ωB97X-D3(BJ) gives gaseous GaF3(SMe2) (name: (dimethyl sulfide)trifluorogallium) a shortest Ga-F distance (center to ligand) of 1.759 Å, a longest Ga-F distance (center to ligand) of 1.773 Å, a Ga-S distance of 2.375 Å, a smallest F-Ga-F angle of 114 degrees, a largest F-Ga-F angle of 120 degrees and a smallest F-Ga-S angle of 99 degrees.
ωB97X-D3(BJ) predicts that gaseous GaF3(NHMe2)⁺ (doublet, in loosely held pieces, cation of: (dimethylamine)trifluorogallium) has a shortest Ga-F distance of 1.713 Å and a Ga-N distance of 4.491 Å.